Computed values

HCOOH* → COOH* + H* on Ir(211) precovered with 1.6 hfac nm⁻², 1.82 nm² cell, hfac: hexafluoroacetylacetonate | harmonic transition-state theory on optB88-vdW//rev-vdW-DF2 (remark: the same calculation in rev-vdW-DF2 missed its lab check on clean surfaces' barriers; the barrier may be too high, as the path starts above the reactants' lowest state; the path may rise further; only an estimate, as no saddle converged) | base-10 logarithm of the forward reaction rate constant in s⁻¹ at 200 °C: 6.8 | base-10 logarithm of the forward reaction rate constant in s⁻¹ at 300 °C: 7.8 | base-10 logarithm of the forward reaction rate constant in s⁻¹ at 400 °C: 8.4 | log10 of the backward rate constant in site⁻¹ s⁻¹ at 300 °C and unit coverages: 0.7
H2(ad) → 2 H(ad) on the MeCp-precovered Rh(111) surface, 2.5 MeCp per nm², periodic surface cell of 1.57 square nanometres | harmonic transition-state theory on RPBE//rev-vdW-DF2 (remark: an adsorbed state may be short-lived; only a state on top of the layer, and a chemisorbed one may have been missed; it may split as it lands; no saddle, as the path falls straight to the products) | base-10 logarithm of the forward reaction rate constant in s⁻¹ at 200 °C: 7.2 | base-10 logarithm of the forward reaction rate constant in s⁻¹ at 300 °C: 7.7 | base-10 logarithm of the forward reaction rate constant in s⁻¹ at 400 °C: 8.1